{"formula": "otherwise H-terminated Si(001)-(2×1)", "case": "reaction AsCl3(g) → AsCl2* + Cl* (dissociative adsorption) at the two atoms of one dimer (bare Si and bare Si), 2.36 nm² simulation cell", "xc": "HSE06-D3(BJ)//r²SCAN+rVV10", "remark": "not checked against measurements", "binding energy before reaction (negative if bound) [eV]": -0.66, "reaction energy relative to the separated reactants [eV]": -3.30}
{"formula": "OH-terminated α-cristobalite SiO2(101), 4.9 single SiOH/nm²", "case": "reaction O-Hf(C5H5)(OH)2* + H2O → O-Hf(OH)3* + CpH (co-reactant's ligand exchange; following O-H* + HfCp(NMe2)3 → O-Hf(C5H5)(NMe2)2* + HNMe2 and then O-Hf(C5H5)(NMe2)2* + H2O → O-Hf(C5H5)(NMe2)(OH)* + HNMe2 and then O-Hf(C5H5)(NMe2)(OH)* + H2O → O-Hf(C5H5)(OH)2* + HNMe2; the grafted Hf is bonded to one O of the surface), 1.63 nm² simulation cell", "xc": "RPBE//r²SCAN+rVV10", "remark": "not checked against measurements", "binding energy before reaction (negative if bound) [eV]": -0.38, "reaction energy from separated reactants to separated products [eV]": -0.09, "best-site reaction energy including product desorption, from separated reactants to separated products (best of the sites found) [eV]": -0.17, "E(adsorbed products) − E(separated reactants), before desorption [eV]": 0.29, "ΔE_des of the gaseous product [eV]": -0.38}